Computed values

Q: What does PBEsol at r2SCAN's lattice give for Sn on Si's site next to interstitial H in diamond cubic Si (space group Fd-3m) (charge -1, C3v symmetry, local vibrational mode: the highest of 2, mainly a stretch of Si-H) (remark: rough, as the stretch pulls hard on its neighbours)?
A: The ω_harm (64-site cell, 1 k-point) is 1255 1/cm.

Q: What does ωB97X-D3(BJ) give for gaseous BHFCl⁺ (doublet, cation of: chlorofluoroborane)?
A: The harmonic vibrational wavenumber (mode 1 of 6, in increasing order) is 334 1/cm, the harmonic vibrational wavenumber (mode 2 of 6, in increasing order) is 588 1/cm, the harmonic vibrational wavenumber (mode 3 of 6, in increasing order) is 606 1/cm, the harmonic vibrational wavenumber (mode 4 of 6, in increasing order) is 848 1/cm, the harmonic vibrational wavenumber (mode 5 of 6, in increasing order) is 1520 1/cm and the harmonic vibrational wavenumber (mode 6 of 6, in increasing order) is 1960 1/cm.

Q: What does GGA-PBEsol give for the band of the antisymmetric Si-C stretch of CH3 bonded to Si (mixed with the rock of CH3 bonded to Si; 2 modes per cell) at the reacting site after the step C-H* + SiMe3(NMe2) → C-SiMe3* + HNMe2 on H/diamond(111) (one H on each outermost C) (0.9 nm² cell) (remark: the product may have lower forms)?
A: The intensity-weighted harmonic frequency ΣI_iω_i/ΣI_i is 644 1/cm.

Task: estimate the r2SCAN+rVV10 result for the band of the bend of OH bonded to two Al (the highest in wavenumber of 4 such; 6 modes per cell) at the reacting site before the step O-H* + O-MoF5* → (O)2MoF4* + HF (earlier: MoF6 binds at O-H and loses F as HF) on hydroxylated α-Al₂O₃(0001) slab bearing 15.3 bridging OH per square nanometer of surface (1.4 nm² cell) (remark: such values missed their lab check in r2SCAN+rVV10).
Answer: intensity-weighted harmonic frequency ΣI_iω_i/ΣI_i 949 1/cm and vibrational wavenumber in the harmonic approximation with hydrogen exchanged for deuterium 723 1/cm

Q: What does r2SCAN+rVV10 give for a gain peak (mostly the symmetric Si-H stretch of SiH2 bonded to I and N) in the infrared difference spectrum (after less before, reacting groups only, field normal to the surface, 20 cm-1 line width) of the step N-H* + SiH2I2 → N-SiH2I* + HI on β-Si₃N₄(0001) functionalized with NH₂ at 6.0/nm² and NH at 6.0/nm² (1.5 nm² cell) (remark: such values missed their lab check in r2SCAN+rVV10; the product may have lower forms)?
A: The ω_harm is 2222 1/cm.

Q: What does RPBE at r2SCAN's lattice give for the C interstitial in beta-Ga₂O₃ (space group C2/m) (charge 0, at a 3-fold site of O, C1 symmetry, local vibrational mode: the 2nd highest of 2, an asymmetric Ga-C-Ga stretch) (remark: its lab check passed, but had no case like this)?
A: The harmonic vibrational wavenumber is 866 1/cm.

Q: What does GGA-PBEsol give for the band of the Ge-O stretch of O bonded to Ge and Hf (mixed with the Hf-O stretch of O bonded to Ge and Hf; one mode per cell) at the reacting site after the step O-H* + Hf(NEtMe)4 → O-Hf(NEtMe)3* + HNEtMe on Ge(100)-(2×1), with one OH and one H on each dimer, and every OH on the same side of the row (1.3 nm² cell) (remark: the product may have lower forms)?
A: The ω_harm is 828 1/cm.

Task: estimate the RPBE at r2SCAN's lattice result for a N antisite on the Ga site in wurtzite GaN (space group P6₃mc) (charge +1, C3v symmetry, local vibrational mode: the 3rd highest of 5, mostly of atoms other than the defect's N, in a phonon gap) (remark: its lab check passed, but had no case like this).
Answer: harmonic vibrational wavenumber 460 1/cm

Q: What does rev-vdW-DF2 give for the band of the bend of OH bonded to Si (mixed with the Si-O stretch of OH bonded to Si; one mode per cell) at the reacting site before the step O-H* + HfCl4 → O-HfCl3* + HCl on dried non-crystalline SiO₂ with strained, surface-exposed Si and an areal density of 1.4 free OH per nm² (1.5 nm² cell) (remark: such values missed their lab check in r2SCAN+rVV10; one small patch, and a learned potential made the glass)?
A: The ω_harm is 835 1/cm.

Task: estimate the ωB97X-D3(BJ) result for gaseous BiF2⁺ (singlet, cation of: bismuth difluoride).
Answer: harmonic vibrational wavenumber (mode 1 of 3, in increasing order) 196 1/cm, harmonic vibrational wavenumber (mode 2 of 3, in increasing order) 671 1/cm and harmonic vibrational wavenumber (mode 3 of 3, in increasing order) 687 1/cm

Q: What does GGA-PBEsol give for the band of the bend of NH bonded to N and two Ru (the lower in wavenumber of 2 such; one mode per cell) at the reacting site after the step N2H4 → NHNH2* + H* (N2H4 dissociates at a bond to H) on bare Ru(0001) (1.0 nm² cell) (remark: such values missed their lab check in r2SCAN+rVV10; the product may have lower forms)?
A: The ω_harm is 687 1/cm.

Q: What does PBEsol at r2SCAN's lattice give for the H interstitial in 4H-SiC (4H polytype, charge -1, C3v symmetry, local vibrational mode: the highest of 2)?
A: The ω_harm (96-site cell, 1 k-point) is 1453 1/cm.

Task: estimate the HSE06 at r2SCAN's lattice result for the complex formed by a vacancy on the O sublattice and a Si antisite on the Hf site in hafnon (HfSiO₄) (charge +2, Cs symmetry, local vibrational mode: the 3rd highest of 5, mostly of atoms other than the defect's Si, in a phonon gap) (remark: its lab check passed, but had no case like this).
Answer: vibrational wavenumber in the harmonic approximation using a cell with 96 sites 790 1/cm

Task: estimate the GGA-PBEsol result for the band of the bend of OH bonded to two Hf (mixed with the wag of OH2 bonded to Hf; bend of OH bonded to Hf; the lower in wavenumber of 2 such; 5 modes per cell) on hydroxylated monoclinic HfO2(-111), with 2.3 terminal OH, 2.3 bridging OH and 2.3 H2O per nm² (1.3 nm² cell) (remark: such values missed their lab check in r2SCAN+rVV10).
Answer: intensity-weighted harmonic frequency ΣI_iω_i/ΣI_i 782 1/cm

Task: estimate the r2SCAN+rVV10 result for the band of the O-H stretch of hydrogen-bonded OH2 bonded to Al (the 6th highest in wavenumber of 6 such; one mode per cell) on AlN(0001), with OH on three in four of the top Al atoms and H2O on the rest (1.0 nm² cell) (remark: the slab has an unscreened polarization field; noisy force constants).
Answer: ω_harm 2586 1/cm and vibrational wavenumber in the harmonic approximation with hydrogen exchanged for deuterium 1896 1/cm

Q: What does RPBE at r2SCAN's lattice give for the complex formed by Si at the As position and S at the As position in zinc-blende GaAs (charge 0, Cs symmetry, local vibrational mode: the highest of 3)?
A: The ω_harm (64-site cell, 1 k-point) is 393 1/cm.

Task: estimate the PBEsol at r2SCAN's lattice result for the complex formed by the H interstitial and the H interstitial in wurtzite ZnO (space group P6₃mc) (charge 0, C3v symmetry, local vibrational mode: the 2nd highest of 3, mainly a rattling of the whole H2 molecule, 2-fold degenerate).
Answer: harmonic vibrational wavenumber 914 1/cm

Q: What does PBEsol at r2SCAN's lattice give for the H interstitial in cubic In₂O₃ (charge +1, C1 symmetry, local vibrational mode: the 2nd highest of 4, a bend or wag of H across its bond to O)?
A: The harmonic vibrational wavenumber is 1021 1/cm.

Q: What does r²SCAN give for interstitial H in 2H-MoS2 (space group P63/mmc) (2H polytype, at the measured lattice, charge +1, C3v symmetry, local vibrational mode: the 2nd highest of 2, a bend or wag of H across its bond to S, 2-fold degenerate)?
A: The harmonic vibrational wavenumber is 508 1/cm and the harmonic mode frequency computed with fewer finite displacements for comparison across exchange-correlation functionals is 515 1/cm.

Task: estimate the rev-vdW-DF2 result for the band of the bend of OH bonded to Zr (3 modes per cell) on hydroxylated m-ZrO₂(-111) (per nm²: 2.3 terminal OH, 2.3 μ-OH, 2.3 H₂O) (1.3 nm² cell) (remark: such values missed their lab check in r2SCAN+rVV10).
Answer: intensity-weighted harmonic frequency ΣI_iω_i/ΣI_i 678 1/cm

Q: What does r²SCAN give for the O self-interstitial in HfZrO₄ (space group Pc) (polar orthorhombic phase, Hf and Zr in alternate (001) planes, charge 0, at a 3-fold site of O, C1 symmetry, local vibrational mode: the only one, mainly a stretch of O-O) (remark: its lab check passed, but had no case like this; the structure may be metastable in r2SCAN)?
A: The harmonic vibrational wavenumber is 950 1/cm, the harmonic LVM frequency with the defect's ¹⁶O replaced by ¹⁸O is 921 1/cm and the harmonic LVM frequency (¹⁸O instead of ¹⁶O on one atom 1.45 Å away from the defect oxygen) is 927 1/cm.

Q: What does r²SCAN give for the complex formed by the H interstitial and the H interstitial in zinc-blende SiGe (an ordered alloy, charge 0, C2v symmetry, local vibrational mode: the 4th highest of 4, mainly a rattling of the whole H2 molecule)?
A: The harmonic vibrational wavenumber is 662 1/cm and the harmonic frequency with both H atoms of the defect replaced by D is 478 1/cm.